First-principles data

compound & case & theory & remark & result \\
\hline
CH3CCH adsorbed on Si/Ti-terminated Ti5Si3(0001) & - & r2SCAN+rVV10//rev-vdW-DF2 & the same calculation in rev-vdW-DF2 missed its lab check; run without spin, with rev-vdW-DF2's change with spin added; the program warned about an electronic state & adsorption energy ΔE$_{ads}$ (exothermic negative) -4.57 eV; formation energy ΔE$_{f}$ with respect to gaseous CH$_{4}$ and H$_{2}$ 0.74 eV \\
SiH3(NiPr2) adsorbed on bare hexagonal La2O3(0001) & coverage 0.83 per nm², intact & HSE06-D3//r2SCAN+rVV10 & not checked against measurements & adsorbate binding energy E$_{b}$ (more negative = stronger binding) -1.59 eV \\
CO$_{2}$ adsorbed on GaN(0001) with OH on 3/4 of the top Ga atoms and H$_{2}$O on the remaining 1/4 & molecular adsorption, coverage 0.95 nm⁻² & rev-vdW-DF2//r2SCAN+rVV10 & not checked against measurements; the slab has an unscreened polarization field; the surface is metastable, as it has a lower form; at best metastable, as a reacted form is lower in r2SCAN+rVV10 & adsorbate binding energy E$_{b}$ (more negative = stronger binding) -0.25 eV \\
B$_{2}$H$_{6}$ on Si(111) whose top Si atoms each carry one Cl & molecular adsorption, coverage 0.87 nm⁻² & rev-vdW-DF2//r2SCAN+rVV10 & not checked against measurements & adsorbate binding energy E$_{b}$ (more negative = stronger binding) -0.18 eV \\
SiH3CH3 adsorbed on Ru/Si-terminated CsCl-type RuSi(110) precovered with 6.2 CO per nm² & slab cell with a surface area of 0.97 nm² & RPBE//rev-vdW-DF2 & the same calculation in rev-vdW-DF2 missed its lab check on clean surfaces; it may split as it lands & adsorption energy ΔE$_{ads}$ (exothermic negative) 0.09 eV; adsorption energy penalty vs. the clean surface (positive = weaker binding) 0.97 eV \\
HfCp(NMe2)3 adsorbed on bare TiN(111), ending in Ti & molecular adsorption, coverage 0.68 nm⁻² & rev-vdW-DF2 & the same calculation in r2SCAN+rVV10 missed its lab check; the program warned about an electronic state; partly dissociated, with a bond stretched by over 18%; may include a change of the slab's magnetic state; at best metastable, as a reacted form is lower in r2SCAN+rVV10 & adsorbate binding energy E$_{b}$ (more negative = stronger binding) -4.98 eV \\
I/NbSi$_{2}$(10$\bar{1}$2) (adatom, Si-terminated surface, preadsorbed F at 7.8 nm⁻²) & slab cell with a surface area of 1.53 nm² & r2SCAN+rVV10//rev-vdW-DF2 & the same calculation in rev-vdW-DF2 missed its lab check on clean surfaces; the surface itself rearranges; the layer has a lower arrangement that the search missed & adsorption energy ΔE$_{ads}$ (exothermic negative) -2.76 eV; adsorption energy penalty vs. the clean surface (positive = weaker binding) 0.13 eV \\
IrCl3 on Zn-precovered Ir(111) (15.5 Zn/nm²) & A = 1.03 nm² & rev-vdW-DF2 & this method missed its lab check on clean surfaces; it may split as it lands & adsorption energy ΔE$_{ads}$ (exothermic negative) -3.75 eV; adsorption energy penalty vs. the clean surface (positive = weaker binding) 0.91 eV \\
Si2H6 adsorbed on Si-terminated IrSi(011) (axes b < a < c) precovered with 2.5 CH2CHCH2 per nm² & slab cell with a surface area of 1.57 nm² & rev-vdW-DF2 & this method missed its lab check on clean surfaces; it may split as it lands & adsorption energy ΔE$_{ads}$ (exothermic negative) -0.35 eV \\
Co(CO)$_{4}$(ads) on (Al,Co)-terminated CoAl(110) with H preadsorbed at 4.4 nm⁻² & slab cell with a surface area of 0.91 nm² & r2SCAN+rVV10//rev-vdW-DF2 & the same calculation in rev-vdW-DF2 missed its lab check on clean surfaces; it may split as it lands; the slab's lower magnetic state isn't used & adsorption energy ΔE$_{ads}$ (exothermic negative) -3.92 eV \\
SiHF$_{3}$* on Rh(100) & - & optB88-vdW//rev-vdW-DF2 & the same calculation in rev-vdW-DF2 missed its lab check; some starts fell apart, so it may be short-lived & adsorption energy ΔE$_{ads}$ (exothermic negative) -0.30 eV; formation energy w.r.t. HF(g) + SiH$_{4}$(g) + H$_{2}$(g) -4.37 eV \\
MoF$_{6}$ on Mo(321) with 5.4 preadsorbed CH$_{3}$ per nm² & slab cell with a surface area of 1.11 nm² & rev-vdW-DF2 & this method missed its lab check on clean surfaces; it may split as it lands & adsorption energy ΔE$_{ads}$ (exothermic negative) -3.43 eV \\
Al(CH3)Cl2 adsorbed on Al-terminated Ni2Al3(10-11) & - & optB88-vdW//rev-vdW-DF2 & the same calculation in rev-vdW-DF2 missed its lab check & adsorption energy ΔE$_{ads}$ (exothermic negative) -2.45 eV; E$_{f}$ (vs. Al(s), CH$_{4}$(g), HCl(g), H$_{2}$(g)) -4.23 eV \\
SiMe4 adsorbed on fluorinated bixbyite In2O3(111), with 3.4 bridging F per nm² & molecular adsorption, coverage 0.56 nm⁻² & rev-vdW-DF2//r2SCAN+rVV10 & not checked against measurements & adsorbate binding energy E$_{b}$ (more negative = stronger binding) -0.52 eV \\
hexafluorobutadiene adsorbed on hydroxylated monoclinic HfO2(001), with 7.6 bridging OH per nm² & molecular adsorption, coverage 0.95 nm⁻² & ωB97M-V//r2SCAN+rVV10 & not checked against measurements; at best metastable, as a reacted form is lower in r2SCAN+rVV10 & adsorbate binding energy E$_{b}$ (more negative = stronger binding) -0.85 eV \\
CHF$_{3}$ adsorbed at the bare (100) facet of MgO & molecular adsorption, coverage 0.71 nm⁻² & r2SCAN+rVV10 & not checked against measurements & adsorbate binding energy E$_{b}$ (more negative = stronger binding) -0.38 eV \\